scheelite-type strontium tungstate, put: K, on: Sr, density: 19, kelvin: 700, level: hse06-edges by py-sc-fermi, on r2SCAN's energies with HSE06's band edges => log10 of the free hole concentration in cm⁻³ at 700 K 10.9, EF − E_VBM (T = 700 K) 1.43 eV